Calculated properties

With PET-OMat-S (machine-learned potential), we obtain for hexagonal ScRuGa (P-62m) a cell volume per atom of 17 Å^3/atom. With GGA-PBEsol, we obtain for hexagonal BaPt<sub>2</sub>Cu<sub>3</sub> (P6/mmm) a DOS within ~0.2 eV of E<sub>F</sub> of 0.336 states/eV per atom, a G<sub>Hill</sub> of 46.22 GPa, a Young's modulus (Voigt–Reuss–Hill average) of 122.6 GPa, a c<sub>11</sub> of 150.2 GPa, a c<sub>12</sub> of 81.47 GPa and a c<sub>13</sub> of 99.30 GPa. Calculations on Fe4Al3 (I4/mmm) (+4.5% uniaxial strain along [001]) with PET-OMat-S (machine-learned potential) yield a wavenumber of the lowest-lying optical phonon at the Brillouin zone centre (negative if imaginary) of 115.4 cm^-1. Calculations on monoclinic Zn<sub>3</sub>SbI<sub>3</sub> (Pm) with MS-PBEl (remark: doubtful: it includes the strain energy of another functional's geometry) yield an enthalpy of formation of -0.4 eV per atom. Calculations on Ti2Ru6B (Fm-3m) with HSE12 yield a DOS within ~0.2 eV of E<sub>F</sub> of 0.773 states/eV per atom. With GAM, we obtain for hexagonal Al (P6/mmm) a wavenumber of the lowest-lying optical phonon at the Brillouin zone centre (negative if imaginary) of -118.7 cm^-1. Calculations on Sc2NbZn (P4/mmm) with MACE-MPA-0 (machine-learned potential) (remark: without LO-TO splitting) yield a highest Γ-point phonon frequency of 182 cm^-1. Calculations on tetragonal CsLiSe (P4<sub>2</sub>/mmc) with r²SCAN (remark: without LO-TO splitting) yield a highest Γ-point phonon frequency of 190 cm^-1. With GGA-PBEsol, we obtain for tetragonal Ti<sub>2</sub>WRh (P4/mmm) a resistivity–mean free path product in the basal plane of 9.338 10⁻¹⁶ Ω m², a ρλ along the c-axis of 13.27 10⁻¹⁶ Ω m², a Poisson's ratio from the Hill-averaged bulk and shear moduli of 0.330, a longitudinal wave velocity of the polycrystalline aggregate of 5.465 km/s, a polycrystalline shear wave velocity of 2.752 km/s and an elastic Debye temperature θ<sub>D</sub> of 373.0 K. Calculations on Be3ZnSe4 (Amm2) with r2SCAN+SOC (remark: doubtful: it includes the strain energy of another functional's geometry) yield an enthalpy of formation of -0.9 eV per atom. Calculations on monoclinic La<sub>2</sub>HfZrN<sub>2</sub>O<sub>4</sub> (C2) with SevenNet-0 (machine-learned potential) yield a bulk elastic modulus of 158 GPa. Calculations on hexagonal Sc<sub>2</sub>CS (P6<sub>3</sub>/mmc) with vdW-DF-cx yield a cell volume per atom of 15 Å^3/atom. Calculations on orthorhombic HfTa<sub>3</sub>C<sub>4</sub> (Cmmm) with PET-OMat-S (machine-learned potential) yield a cell volume per atom of 12 Å^3/atom. Calculations on rhombohedral FrPbF<sub>3</sub> (R3c) with GGA-PBEsol yield a cell volume per atom of 22 Å^3/atom. Calculations on rhombohedral ScCuSe<sub>2</sub> (R-3m) with HSE06 yield a wavenumber of the lowest-lying optical phonon at the Brillouin zone centre (negative if imaginary) of 64.76 cm^-1. With r²SCAN, we obtain for hexagonal Ti<sub>4</sub>C<sub>2</sub>PS (P-6m2) an electron-phonon resistivity at 300 K of 26 uOhm cm. Calculations on tetragonal Ta<sub>5</sub>W (P4/mmm) with GGA-PBEsol yield a wavenumber of the lowest-lying optical phonon at the Brillouin zone centre (negative if imaginary) of 54.90 cm^-1. With LDA, we obtain for orthorhombic V<sub>5</sub>Ge (Cmmm) (pressurized to 5 GPa) a DOS within ~0.2 eV of E<sub>F</sub> of 0.883 states/eV per atom. Calculations on monoclinic HfTi<sub>4</sub>Mn (C2/m) (-3.6% biaxial strain parallel to (001), zero out-of-plane strain) with MACE-MPA-0 (machine-learned potential) yield a wavenumber of the lowest-lying optical phonon at the Brillouin zone centre (negative if imaginary) of 101.7 cm^-1. With r²SCAN, we obtain for monoclinic Na<sub>2</sub>YBiSe<sub>4</sub> (P2/m) a wavenumber of the lowest-lying optical phonon at the Brillouin zone centre (negative if imaginary) of 53.35 cm^-1. Calculations on Sc2O2Se (P-3m1) with HSE06 yield a cell volume per atom of 14 Å^3/atom. Calculations on trigonal Mn<sub>2</sub>FeC<sub>6</sub>As<sub>6</sub> (P-31m) with GGA-PBEsol yield an enthalpy of formation of 1.4 eV per atom. Calculations on tetragonal YIrNiP<sub>2</sub> (I-4m2) with HSE06 yield a calculated bandgap of 0.0 eV. With PET-OMAD-S (machine-learned potential), we obtain for monoclinic CsAlSe<sub>2</sub> (C2/c) a cell volume per atom of 33 Å^3/atom.